Calculated properties

GGA-PBEsol predicts that ZnCuP (space group F-43m) has a νH of 0.351, a longitudinal wave velocity of the polycrystalline aggregate of 5.128 km/s, a S-wave velocity of the polycrystalline material of 2.459 km/s and a Debye temperature (elastic) of 336.8 K. GGA-PBEsol gives B1 sodium fluoride (-3% uniaxial strain along [110], other dimensions held) a mean nearest-neighbour distance of 2.282 angstrom, a d_min(F–first shell) of 2.282 angstrom and a longest F bond length in the first coordination shell of 2.316 angstrom. GGA-PBEsol predicts that ordered Ga0.5In0.5P (space group P3m1) has a volume of 22.7 Å³ per atom. GGA-PBEsol predicts that MgY (space group Pm-3m) (on the lattice of YZn) has a λep of 0.416 and an electron mean free path λ (300 K) of 3.482 nm. GGA-PBE predicts that B2 Mo0.5W0.5 has a volume of 15.9 Å³ per atom. vdW-DF-C09 gives Al2CaSi2 (space group P-3m1) (on the lattice of SrAl2Si2) a D(E) averaged from about 0.2 eV below to about 0.2 eV above EF of 0.120 states/eV per atom. GGA-PBEsol gives ordered Ga0.5Al0.5N (space group P3m1) (+2% biaxial strain in the (11-20) plane) a νH of 0.236, a longitudinal wave velocity of the polycrystalline aggregate of 8.361 km/s, a S-wave velocity of the polycrystalline material of 4.914 km/s and a Debye temperature (elastic) of 723.6 K. MS2 predicts that InCuAu (space group F-43m) (on the lattice of AuAgIn) has a D(E) averaged from about 0.2 eV below to about 0.2 eV above EF of 0.435 states/eV per atom and an average band velocity magnitude at EF of 10.15 10⁵ m/s.